When LiNa2AgI4 (I-42m) is calculated with MS-B86bl (remark: doubtful: it includes the strain energy of another functional's geometry), the ΔH_mix relative to LiAg₃I₄ (I-42m) and LiNa₃I₄ (I-42m) is 7.162 meV/atom.